[r2SCAN with HSE06 band edges] Li5O6Re (C2/m), interstitial O: number of singly occupied orbitals in the +4 charge state = 2
[GW (G₀W₀@r2SCAN)] CuLuO2 (P63/mmc): calculated band gap Eg = 4.05 eV